Calculated properties

r²SCAN gives BaPdZrS₃ [P2₁/m, No. 11] a Re(ε) at 633 nm of 11 and an imaginary dielectric function ε2(633 nm) of 3.6.
r²SCAN gives Mg₆Pd₂Zn [P3̄m1, No. 164] a Re(ε) at 633 nm of -17 and an imaginary dielectric function ε2(633 nm) of 20.
r²SCAN predicts that Ba₂Au₃Zn₄Sn [P4̄m2, No. 115] has a Re(ε) at 633 nm of -9.5 and an imaginary dielectric function ε2(633 nm) of 20.
r2SCAN+rVV10 predicts that SrNiSb [P6₃/mmc, No. 194] has a Re(ε) at 633 nm of 1.8 and an imaginary dielectric function ε2(633 nm) of 8.2.